Computed values

We ran GGA-PBEsol on IrUSi in #62 (+1% equibiaxial strain in (001)) and found that its maximum distance from U to its first-shell neighbors is 3.414 Å and its strain perpendicular to the (001) plane is -1.197 %.